First-principles data

Q: What does r2SCAN+rVV10 give for Zn2PdIrS5 (P21)?
A: The volume is 18 Å³/atom.

Q: What does r2SCAN+U give for CuNiCoFeO4 (Pm)?
A: The density is 5.69 g/cm³ and the energy above competing phases is 45 meV/atom.